Calculated properties

When PbSiN2 (space group P3m1) is calculated with HSE06@PBE, the calculated band gap is 1.40 eV.
When a sheet of MoReS2Se2 (space group Cm) (1 layer) is calculated with rev-vdW-DF2 (remark: doubtful), the work function is 4.22 eV.
We ran rev-vdW-DF2 on a sheet of Sn2Ge2SSe3 (space group Pm) (1 layer) (remark: doubtful) and found that its cleavage energy is 0.44 J/m².
When Li3AgPCl(11-20) (space group R3m) (d_slab = 7.1 Å) is calculated with PET-OMat-S (machine-learned potential), the surface energy is 0.24 J/m².
We ran DFT (PBE) on a substitutional Al impurity at the Si site (Al_Si) in NbSiC2 (space group R3m) (1/7 substitution) and found that its density of states within about 0.4 eV of the Fermi level is 0.378 states/eV per atom.
When CuPt-ordered GaAlAs2(11-20) (space group R3m) (d_slab = 12.0 Å) is calculated with HSE06@PBE, the calculated smallest direct gap is 1.927 eV.
We ran HSE06 hybrid DFT on a substitutional Se impurity at the As site (Se_As) (site 2 of 3) in Al2PAs (space group Pm) (1/6 substitution) and found that its calculated widest gap near the Fermi level is 1.883 eV and its calculated gap between filled and empty levels is 0.000 eV.
We ran PET-OMat-S (machine-learned potential) on a substitutional P impurity at the Se site (P_Se) in Hf2SeTe3 (space group P3m1) (1/4 substitution) (remark: doubtful: it includes the strain energy of another functional's geometry) and found that its substitution energy is 0.93 eV.